DFT results

Compound & Case & Theory & Remark & ¹¹⁵In nuclear quadrupole coupling constant (C_Q) [MHz] \\
\hline
amorphous form of InGaZnO4 & In atom (bonded to 5 O; 3.31 Å from the defect) at an O vacancy holding one H (charge -1; as H on metal; the missing O was bonded to 1 Ga and 2 Zn; nearest metals Zn at 1.9 Å, Ga at 2.0 Å, Zn at 2.1 Å, Ga at 2.6 Å and Zn at 2.9 Å) & LAK on r²SCAN geometries & such values missed their lab check, which had only other elements; a learned potential made the glass; metals trap two of the electrons, and in HSE06 such forms are almost never as stable as charge +1; includes a lasting rearrangement of the glass & -136 \\